1. AsPtSb (P213): DFT (PBEsol) atomic volume 20.1 Å³/atom
2. MgNY3, film with its surfaces parallel to the (10-10) planes, around 8 Å thick, {211} surface in the parent cubic setting, substitutional La on the outermost Y sites: DFT (r2SCAN) work function φ 2.54 eV